{"formula": "zinc-blende aluminum phosphide", "sg": "F-43m", "case": "tin substitutional on phosphorus (Sn_{P}), defect charge of -1", "xc": "PBEsol", "nearest-neighbor Sn–Al distance (4 Al atoms) [Å]": 2.52, "stretching force constant between tin and each of its 4 nearest aluminum atoms [eV/Å²]": 7.9}
{"formula": "zinc-blende AlAs", "sg": "F-43m", "case": "Sn on As's site, charge -1", "xc": "PBEsol", "nearest-neighbor Sn–Al distance (4 Al atoms) [Å]": 2.55, "stretching force constant between tin and each of its 4 nearest aluminum atoms [eV/Å²]": 7.3}
{"formula": "B3 aluminum antimonide", "case": "tin substitutional on antimony (Sn_{Sb}), defect charge of -1", "xc": "HSE06", "nearest-neighbor Sn–Al distance (4 Al atoms) [Å]": 2.62, "stretching force constant between tin and each of its 4 nearest aluminum atoms [eV/Å²]": 6.2}